amorphous SiO₂ with 4.1 OH/nm², trichloro(cyclopentadienyl)hafnium adsorbed on a full inhibitor layer of (dimethylamino)trimethylsilane (bound by SiMe3(NMe2) + H* → SiC3H9* + C2H7N; 2.8 per nm²), less one molecule per cell,, 1.45 nm² cell by optB88-vdW//r2SCAN+rVV10 (remark: not checked against measurements; one patch of a glass that a learned potential made; the slab has a lower form) -> molecular adsorption energy, E(surface + molecule) − E(surface) − E(molecule) -0.97 eV